DFT results

[r2SCAN+rVV10] AlTi2Se4 (P21/m) (remark: the magnetic order is undecided): magnetic moment per atom = 0.19 Bohr magnetons per atom
[r2SCAN+rVV10] NaTaTe2 (P21/m): magnetic moment per atom = 0.00 Bohr magnetons per atom
[r2SCAN meta-GGA] CuTh2N3 (Immm): magnetic moment per atom = 0.00 Bohr magnetons per atom
[HSE06+D3] AsP3S6 (Pc): magnetic moment per atom = 0.00 Bohr magnetons per atom
[r2SCAN meta-GGA] CuAl (P213): magnetic moment per atom = 0.00 Bohr magnetons per atom
[r2SCAN meta-GGA] ScHf2Ge3 (Pnma): magnetic moment per atom = 0.00 Bohr magnetons per atom
[r2SCAN meta-GGA] TiPt2Cd (Pmma) (remark: the magnetic order is undecided): magnetic moment per atom = 0.00 Bohr magnetons per atom
[r2SCAN meta-GGA] CoNi2Ga4 (I4/mmm): magnetic moment per atom = 0.17 Bohr magnetons per atom
[r2SCAN meta-GGA] MgZn2O3 (P63mc): magnetic moment per atom = 0.00 Bohr magnetons per atom
[r2SCAN meta-GGA] Ir3Zn (P63/mmc): magnetic moment per atom = 0.00 Bohr magnetons per atom
[r2SCAN meta-GGA] ThCoGe (P63/mmc): magnetic moment per atom = 0.27 Bohr magnetons per atom
[r2SCAN meta-GGA] KNa11Rh6F36 (P1) (remark: the magnetic order is undecided): magnetic moment per atom = 0.04 Bohr magnetons per atom
[r2SCAN meta-GGA] ilmenite AgSbO3 (R-3): magnetic moment per atom = 0.00 Bohr magnetons per atom
[r2SCAN meta-GGA] Ca5La4Ge10 (Amm2): magnetic moment per atom = 0.02 Bohr magnetons per atom
[r2SCAN meta-GGA] SrCuSb (P63/mmc): magnetic moment per atom = 0.00 Bohr magnetons per atom
[r2SCAN meta-GGA] Zr5SiBi3 (P63/mcm): magnetic moment per atom = 0.00 Bohr magnetons per atom
[r2SCAN+rVV10] NaPaO3 (R3c): magnetic moment per atom = 0.00 Bohr magnetons per atom
[r2SCAN meta-GGA] CoGeTe (Pbca): magnetic moment per atom = 0.00 Bohr magnetons per atom
[r2SCAN meta-GGA] Sn7Nb4O24 (P2/m): magnetic moment per atom = 0.00 Bohr magnetons per atom
[B3LYP] LiPa3O8 (I4/mmm): magnetic moment per atom = 0.00 Bohr magnetons per atom
[DFT (PBEsol)] Sr7Sn10As12 (P2/m): magnetic moment per atom = 0.00 Bohr magnetons per atom
[r2SCAN meta-GGA] Cs5Ge3 (Amm2): magnetic moment per atom = 0.00 Bohr magnetons per atom
[r2SCAN meta-GGA] RbInO2 (C2/c): magnetic moment per atom = 0.00 Bohr magnetons per atom
[r2SCAN+U] AgMo3O10 (P-4m2): magnetic moment per atom = 0.00 Bohr magnetons per atom